First-principles data

## Ti$_{3}$TcRh$_{2}$ (No. 123)
DFT-r2SCAN results
interband imaginary permittivity ε″ at 3 eV: 25
interband imaginary permittivity ε″ at 5 eV: 13